Calculated properties

Within GGA-PBE, WV [P4/nmm] (superlattice with a 2 + 2 repeat) is found to have a density of states within about 0.4 eV of the Fermi energy of 0.831 states/eV per atom, a Drude ħω_p (rms average over x, y and z) of 7.071 eV, an ab-plane unscreened plasma frequency of 7.035 eV, a free-carrier plasma energy in the c direction of 7.142 eV, a mean ρ_0 × λ over crystal directions of 6.105 10⁻¹⁶ Ω m² and a basal-plane ρλ of 6.057 10⁻¹⁶ Ω m².
Within GGA-PBEsol, Rh2YLaAs2 [Imm2] (superlattice with a 1 + 1 repeat) is found to have a cell volume per atom of 20.4 A^3/atom.
Within r²SCAN, a sheet of PtSSe (two layers, turned 180°, Se over Se) is found to have a calculated E_g^dir of 1.319 eV.
Within DFT-LDA, PbSnSi4Ge6 [Pmm2] (superlattice with a 2 + 2 repeat) is found to have an E_f of 0.09 eV atom⁻¹.